Simulation summary

Compound	System	Theory	Remark	Result
non-defect Hf-O bond near the interface of a-In2O3 covered by a-HfO2	2.0 Å into the amorphous HfO2 from interface 1, total charge 0, reaction: among the atoms of Hf-O + HF, a step that breaks In-O, In-O, In-O, In-O, In-O, Hf-O, Hf-O, Hf-F, Hf-O, Hf-O and Hf-F and forms In-O, In-O, In-O, In-O, Hf-O, Hf-O, Hf-F, Hf-F, Hf-O and Hf-O	r2SCAN	one path at one site in one model; may include a change elsewhere in the stack; not checked against measurements	initial-state energy relative to the isolated neutral site and gas-phase HF -1.09 eV; E_FS relative to neutral site + HF(g) -0.51 eV
an O vacancy near the interface of SiO2 on Si(001) (model 2)	1.4 Å into the Si from interface 1, total charge 0, reaction: Si-Si + HF → Si-F + H-Si	r2SCAN+rVV10	one path at one site in one model; may include a change elsewhere in the stack; not checked against measurements	initial-state energy relative to the isolated neutral site and gas-phase HF -0.46 eV; energy of the transition state with respect to the neutral site plus free HF 1.03 eV; E_FS relative to neutral site + HF(g) -0.88 eV
non-defect Zn-O bond near the interface of a-InGaZnO4 covered by a-SiO2	0.6 Å into the amorphous SiO2 from interface 1, total charge 0, reaction: Zn-O + HF → Zn-F + H-O	HSE06	one path at one site in one model; an end point may not be fully relaxed; not checked against measurements	initial-state energy relative to the isolated neutral site and gas-phase HF -0.12 eV; energy of the transition state with respect to the neutral site plus free HF 1.18 eV; E_FS relative to neutral site + HF(g) 1.08 eV
non-defect Ga-O bond near the interface of a-InGaZnO4 covered by a-Al2O3	2.3 Å into the amorphous InGaZnO4 from interface 1, total charge 0, reaction: among the atoms of Ga-O + HF, a step that breaks Ga-O and O-H and forms O-H	r2SCAN+rVV10	one path at one site in one model; not checked against measurements	initial-state energy relative to the isolated neutral site and gas-phase HF -0.57 eV; E_FS relative to neutral site + HF(g) -0.71 eV